Simulation summary

Calculations on a bilayer with GaSe on top of In2Se3-tet with HSE06 with r2SCAN's spin-orbit shift yield a computed lower sheet's gap of 1.50 eV and a computed upper sheet's gap of 2.98 eV. With r2SCAN+rVV10, we obtain for P213 RhSi(110) on C2/m Pt3Si(10-1) a work of separation of 3.13 J/m², a shortest distance across of 2.31 Å and a contact potential of -0.163 eV.